DFT results

Calculations on CuAlSiSe4 (space group I-4, tetragonal) with r2SCAN+rVV10 yield a volume of 23 Å³ per atom.
With DFT-r2SCAN, we obtain for SrBiO2(NO3) (space group Cmcm) a volume of 15 Å³ per atom.
With r2SCAN+U+rVV10, we obtain for Ca6MoO8 (space group Fm-3m) a formation energy of -3.1 eV per atom.
Calculations on PbHo5Te5 (space group C2/m, monoclinic) with r2SCAN+rVV10 yield a formation energy of -1.5 eV per atom.
Calculations on Y4CO3 (space group P2/c, monoclinic) with DFT-r2SCAN yield an elongation of the equilibrium shape of 1.12, a flatness of the equilibrium shape of 1, a mean surface energy of the equilibrium shape of 1.21 J/m², a formation energy of a 5 nm particle of -2.421 eV per atom and a sphericity of the equilibrium shape of 0.92.
Calculations on the (111) surface plane of Mn3InN (space group Pm-3m, cubic) with DFT-PBEsol yield a work function of 4.8 eV.
Calculations on Ti5NbC3 (space group C2/m, monoclinic) with DFT-r2SCAN yield a density of 5.09 g/cm³, an energy above competing phases of 57 meV/atom, a cohesive energy of 6.55 eV/atom and a states at Fermi level of 0.73 per eV per atom.
With DFT-r2SCAN, we obtain for Zr2CoP (space group P2_1/m, monoclinic) a density of 6.77 g/cm³, an energy above competing phases of 12 meV/atom, a cohesive energy of 5.83 eV/atom and a states at Fermi level of 0.67 per eV per atom.
Calculations on the (10-10) surface plane of Hf2GeN (space group P6_3/mmc, hexagonal) with DFT-PBEsol yield a surface energy of 1.6 J/m².
Calculations on MgCuGa (space group Amm2, orthorhombic) with DFT-r2SCAN yield a volume of 16 Å³ per atom.
With G0W0 from r2SCAN, with spin-orbit coupling where it matters, averaged at 300 K, over all directions, we obtain for Zn2TiO4 (space group P4322) (start: r²SCAN, carriers: electrons) a mean electron mass by G0W0 of 2.04 mₑ.
With DFT-r2SCAN, we obtain for MgPt2Ga2 (space group Pmmn, orthorhombic) a bulk modulus of 134 GPa.
With r2SCANh, we obtain for argyrodite-type Ag7TaS6 (space group Pc, monoclinic) a net magnetic moment of 0.0 μB per atom.
With a learned potential, on slabs that it relaxed and DFT didn't, we obtain for In4SnTe7 (space group Pmn2_1, orthorhombic) a mean surface energy of the equilibrium shape, from slabs that a learned potential relaxed and DFT didn't of 0.40 J/m², a share of the equilibrium shape on its main form of face, from slabs that a learned potential relaxed and DFT didn't of 19 %, a flatness of the equilibrium shape, from slabs that a learned potential relaxed and DFT didn't of 1.05, an elongation of the equilibrium shape, from slabs that a learned potential relaxed and DFT didn't of 1.32 and a sphericity of the equilibrium shape, from slabs that a learned potential relaxed and DFT didn't of 0.94.
Calculations on iron dissolved at low concentration in ZrTi2C2 (space group R-3m, rhombohedral) with DFT (LDA) yield a heat of solution of Fe on C's site of 0.16 eV, a heat of solution of Fe on C's site at saturation of 1.02 eV and a change of volume by one atom of Fe on C's site of 4.1 Å³.
Calculations on B incorporated on the Ge sublattice (B(Ge)) in Cd2Ge2AsP3 (space group C2, monoclinic) with r2SCAN, against HSE06's band edges yield a defect's donor level, below the conduction-band bottom of 1.27 eV, a defect's deepest level, from the nearer band edge of 0.08 eV and a B's acceptor level above the valence-band top of 0.08 eV.
With r2SCAN+rVV10, we obtain for Zr4AlN2 (space group Cmcm) an elongation of the equilibrium shape of 1.05, a flatness of the equilibrium shape of 1.03, a share of the equilibrium shape on its main form of face of 32.9 %, a mean surface energy of the equilibrium shape of 2.12 J/m², a formation energy of a 5 nm particle of -1.062 eV per atom and a sphericity of the equilibrium shape of 0.93.
Calculations on the (010) surface plane of Na5BaI7 (space group Cmcm, orthorhombic) with r2SCAN+rVV10 yield a surface energy of 0.3 J/m².
Calculations on Bi4SnTe7 (space group P-3m1, trigonal) with r2SCAN+rVV10 yield a shear modulus of 20 GPa and a Young's modulus of 49 GPa.
With DFT-r2SCAN, we obtain for a dilute Cu solute in ZrTiN2 (space group R-3m) a heat of solution of Cu of 0.93 eV, a heat of solution of Cu at saturation of 0.93 eV, a change of volume by one atom of Cu of -3.3 Å³ and an excess of the heat at saturation over that from the element of 0.00 eV.
Calculations on Sc5Si2Te2 (space group Cmce) with DFT-r2SCAN yield a volume of 21 Å³ per atom.
Calculations on Ho4OsTe (space group P2_1/m, monoclinic) with DFT-HSE06 (remark: 4f levels left out) yield a calculated band gap of 0.0 eV.
Calculations on the (10-13) surface of BiInTe (space group P-3m1) with DFT-r2SCAN yield a surface energy of 0.4 J/m².
Calculations on AcTe (space group Fm-3m, cubic) with r2SCAN+rVV10 yield a density of 7.94 g/cm³, an energy above competing phases of -109 meV/atom, a cohesive energy of 4.94 eV/atom and a states at Fermi level of 0.62 per eV per atom.
With r2SCAN+rVV10, against HSE06's band edges, we obtain for the Mn interstitial (Mn(i)) in Sc2TeS2 (space group Immm, orthorhombic) a defect's deepest level, from the nearer band edge of 0.18 eV.
With DFT-HSE06, we obtain for AgPtO2 (space group P2/m, monoclinic) a least vertical distance from the electrons' band to the next, near its edge, in HSE06, up to 5 eV of 1.44 eV.
With HSE06, as a correction to r2SCAN+rVV10, we obtain for the (001) surface of Sr3Ga2O6 (space group P21) an ionisation energy by HSE06 of 6.04 eV and an electron affinity by HSE06 at the most stable face of 1.66 eV.
With the study of doping limits (r2SCAN+rVV10, against HSE06's band edges), we obtain for MgZnTeSe (space group P3m1, trigonal) a p-type doping limit above the valence-band top of -0.42 eV and a n-type doping limit below the conduction-band bottom of 0.34 eV.
Calculations on Li23AgNb8O32 (space group Cm) with DFT-HSE06 yield a net magnetic moment of 0.0 μB per atom.
In the lab, ScOs2 (P63/mmc) shows a band gap of 0 eV (C14, a metal, no gap). With DFT-r2SCAN, we obtain for ScOs2 (space group P63/mmc) a calculated band gap of 0.0 eV.
Calculations on zirconium nitride bromide (ZrNBr) (space group Pmmn, orthorhombic) with the RPA on parting layers (on PBEsol's orbitals, with r2SCAN+rVV10's spacing and relaxation) yield an exfoliation energy by the RPA of 11.2 meV/Å².
With r2SCAN+U, we obtain for Sr16CuCo7Te8O48 (space group P-1, triclinic) a formation energy of -2.2 eV per atom.